DFT results

Compound  Symmetry  System  Functional  Remark  Result
SnAu3Sb2  #139  (110) slab, top layer SnAu3Sb2, then SnAu3Sb2  r²SCAN  -  azimuthally averaged tensile surface stress 1.0 N/m
monoclinic HfO2  P21/c  Mg on Hf's site  HSE  the host may rearrange around Mg_Hf(+2); shallow levels aren't counted  highest stable charge state 2 e
rhombohedral barium metatitanate  #160  point defect Ni_i  DD-RSH-CAM  further charges may be stable  ZPL energy for hole capture by the +1 charge state 3.44 eV; relaxation energy for hole capture in charge state +1 1.62 eV; average phonon energy ⟨ħω⟩ for hole trapping at a defect of charge +1 64 meV; lower limit of the Huang-Rhys parameter for hole capture at q = +1 25.1; classical barrier for nonradiative hole capture in charge state +1 0.51 eV; peak emission energy E_em for hole capture at charge +1 (if radiative) 1.82 eV
HgCs3Br5  #62  (010) slab, top layer Cs, then Br, from the bulk band edges  HSE  -  E_vac − E_VBM 5.40 eV
BaNO3Cl  #62  (100) slab, top layer Ba, then O, from the bulk band edges  r²SCAN  -  E_vac − E_VBM 7.70 eV
Sb2S3 (diantimony trisulfide)  #12  (100) slab, top layer S, then SbS, from the bulk band edges  HSE  -  E_vac − E_VBM 5.71 eV
chalcopyrite copper indium ditelluride  -  point defect Mg_Cu, defect formation energy minimized over growth conditions  r²SCAN+rVV10 with HSE06 band edges  further charges may be stable  formation energy in the +1 charge state with the Fermi level at the valence band maximum -0.05 eV; formation energy in the 0 charge state with the Fermi level at the valence band maximum 0.96 eV
Al2Fe3Si3  #2  point defect B_Si, 2i, frac. coords. 0.28 0.04 0.53, growth conditions minimizing the defect's E_form  r²SCAN with HSE06 band edges  further charges may be stable  formation energy (E_F = E_g/2) 0.63 eV
SrCaC2O6  #26  point defect Li_Sr, defect formation energy minimized over growth conditions  r²SCAN with HSE06 band edges  further charges may be stable  formation energy (E_F = E_g/2) -0.04 eV
cubic diindium trioxide  -  Mg_In-Zr_In pair  r²SCAN  -  (0/+) CTL above the VBM -0.06 eV
Mg3Te2Se  #9  point defect N_Se  r²SCAN+rVV10 with HSE06 band edges  further charges may be stable  number of unpaired electrons in the 0 charge state 1; number of unpaired electrons in the -1 charge state 0.00
beta-MgPd3  Pm-3m  (110) surface, ending in half a plane of Pd over MgPd  r²SCAN  -  outward shift δz of outer Pd atoms with respect to mid-slab -0.15 angstrom